First-principles data

[rigid-ion Morse (force field)] Zr2GeSiO8 (I-4), -0.8% uniaxial strain along [100]: strain energy Es = 0.759 meV atom⁻¹, uniaxial tensile stress (negative in compression) = -2.972 GPa